Simulation summary

| Crystal | Space group | Method | Result |
|---|---|---|---|
| Ag5SbO4Se | P4/nmm | WC | DOS within ~0.4 eV of EF 0.128 states/eV per atom |
| potassium nickel chloride (K2NiCl5) | I4mm, No. 107 | mTASK | max. atomic spin moment ms 0.917 μ_B |
| KAsTe3 | Immm, No. 71 | DFT (PBEsol) | volume 33.3 Å³/atom |
| Al2Ga2N3As | P3m1 | HSE06 hybrid DFT | calculated bandgap energy 0.00 eV |
| strontium calcium thallium oxide (SrCa2Tl4O9) | R32, No. 155 | DFT (PBEsol) | calculated bandgap energy 0.30 eV |
| cubic Pb2ScNbO6 | - | SevenNet-l3i5 (machine-learned potential) | enthalpy of formation -2.23 eV per atom |
| intermetallic Ba2AgPd3Zn4 | C222, No. 21 | HSE12s | calculated bandgap energy 0.00 eV |
| rubidium lithium platinum fluoride (RbLiPtF6) | P-31c, No. 163 | PET-MAD-S 1.6 (machine-learned potential) | enthalpy of formation -2.37 eV per atom |